DFT results

PBE0-D3(BJ)/SMD//B3LYP-D4 gives HF-induced splitting of NbO(OH)2-ONbO(OH)2 (Nb2O5 model cluster) at its Nb–O bond with H3O⁺ as co-reactant under aqueous conditions (microsolvated by 3 additional H2O, c(preassociated etchant) = 1 mol/L, entering ligand first adds to the metal center) (remark: this method missed its lab check; the metal has fewer neighbors than in many solids, so may react far more easily than its film; the metal may hold too few waters; ωB97M-V's barriers on metals are below measured ones; forms with a further bridge, which can be much lower, were left out) a maximum Gibbs energy rise from the reactants or any minimum to a later transition state at 25 °C of 28.6 kJ mol⁻¹ and a lg(k/s⁻¹) per bond from Eyring theory at 25 °C and c(preassociated etchant) = 1 mol/L of 7.8.
PBE0-D3(BJ)/SMD//B3LYP-D4 gives the cleavage of the Si–N bond of the silicon nitride cluster model Si(NH2)2F-NHSiH3 by H3PO4 in aqueous solution (3 added explicit waters, c(etchant) = 1 mol/L, along the associative path) (remark: this method missed its lab check; probably overstates the barrier, as another protonated group would leave first; ωB97M-V's Si-N barriers are far below those from measured etch rates) a maximum Gibbs energy rise from the reactants or any minimum to a later transition state at 25 °C of 28.7 kJ mol⁻¹ and a per-bond log10 TST rate (rate in s⁻¹) for 1 M etchant at T = 25 °C of 7.8.
ωB97M-V/C-PCM//B3LYP-D4 gives the aqueous cleavage of the Si-O bond of Si(CH2SiH3)(OH)2-OSiH3 (a cluster model of a low-k film or a silane's monolayer) by OH⁻ (3 added explicit waters, c(etchant) = 1 mol/L, along the associative path) (remark: this method missed its lab check) a maximum Gibbs energy rise from the reactants or any minimum to a later transition state at 25 °C of 57.0 kJ mol⁻¹ and a per-bond log10 TST rate (rate in s⁻¹) for 1 M etchant at T = 25 °C of 2.8.
PBE0-D3(BJ)/SMD//B3LYP-D4 predicts that Cl⁻-mediated splitting of Ti(OH)3-OTi(OH)3 (TiO2 model cluster) at its Ti–O bond under aqueous conditions (3 additional explicit H₂O, etchant at 1 mol L⁻¹, path starting with binding of the new group at the metal center) (remark: this method missed its lab check; the metal has fewer neighbors than in many solids, so may react far more easily than its film; the metal may hold too few waters; ωB97M-V's barriers on metals are below measured ones; forms with a further bridge, which can be much lower, were left out) has a maximum Gibbs energy rise from the reactants or any minimum to a later transition state at 25 °C of 65.4 kJ mol⁻¹ and a per-bond log10 TST rate (rate in s⁻¹) for 1 M etchant at T = 25 °C of 1.3.
r²SCAN-D4/SMD//B3LYP-D4 predicts that the solution-phase oxidation by HO2⁻ of the Ge–Si linkage in GeHF2–SiH3 (a cluster mimicking SiGe, with water as solvent) (explicit solvation by 3 extra waters, 1 molar etchant, oxidation in more than one elementary step) (remark: this method missed its lab check; ωB97M-V's barriers for Ge and SiGe are far above those from measured etch rates) has a Δ‡G at 25 °C (greatest increase from the reactants or any preceding local minimum, counting those off the path) of 46.3 kJ mol⁻¹ and a per-bond log10 TST rate (rate in s⁻¹) for 1 M etchant at T = 25 °C of 4.7.
PBE0-D3(BJ)/SMD//B3LYP-D4 gives Si–Si scission by HF2⁻(aq) at SiH-Si in the Si(100) cluster model (dimer backbond, H-terminated Si9 cage) (extra explicit H2O: 3, etchant: 1 mol/L, pathway: direct, no adduct) (remark: this method missed its lab check; a lower path may exist) a maximum Gibbs energy rise from the reactants or any minimum to a later transition state at 25 °C of 118.0 kJ mol⁻¹ and a per-bond log10 TST rate (rate in s⁻¹) for 1 M etchant at T = 25 °C of -7.9.
DLPNO-CCSD(T)/CBS//B3LYP-D4 plus ωB97M-V/SMD solvation gives the hydrolytic cleavage in water of the silicon–fluorine bond on a halogen-etched silicon surface modeled as a SiH2(SiH3)–F cluster (neat H₂O, associative path, 3 added explicit H₂O) (remark: this method missed its lab check) a maximum Gibbs energy rise from the reactants or any minimum to a later transition state at 25 °C of 83.5 kJ mol⁻¹ and a decadic logarithm of the Eyring–Polanyi rate per bond in s⁻¹ at 25 °C in neat water of -1.8.
LC-ωPBE-D3(BJ)/SMD//B3LYP-D4 gives aqueous-phase Si–N bond cleavage by H2O in the silicon nitride model cluster Si(NH2)3-NHSi(OH)3 (neat H₂O, associative path, 3 added explicit H₂O) (remark: this method missed its lab check; probably overstates the barrier, as another protonated group would leave first; ωB97M-V's Si-N barriers are far below those from measured etch rates) a Δ‡G at 25 °C (greatest increase from the reactants or any preceding local minimum, counting those off the path) of 61.7 kJ mol⁻¹ and a decadic logarithm of the Eyring–Polanyi rate per bond in s⁻¹ at 25 °C in neat water of 2.0.